Relaxed structures from a DFT study of the gas-phase oxidative addition CoCp(CO) + GeH4 → CoH(GeH3)Cp(CO)

They can include metastable forms and fragments. Learned potentials proposed many of the starting structures.

A free molecule (6 C, 1 Co, 1 Ge, 9 H and 1 O atoms, singlet), relaxed in ωB97X-D3(BJ):
18
pbc="F F F"
Co 0.504 -0.125 0.049
C -0.754 1.075 1.191
H -1.139 0.833 2.181
C -1.37 0.758 -0.049
H -2.316 0.235 -0.181
C -0.518 1.23 -1.097
H -0.7 1.113 -2.165
C 0.607 1.881 -0.501
H 1.44 2.338 -1.034
C 0.471 1.768 0.906
H 1.182 2.131 1.648
C 1.573 -1.014 1.09
O 2.289 -1.606 1.756
Ge -0.439 -2.119 -0.571
H 0.552 -3.298 -0.659
H -1.536 -2.539 0.44
H -1.13 -1.992 -1.948
H 1.283 -0.666 -1.056
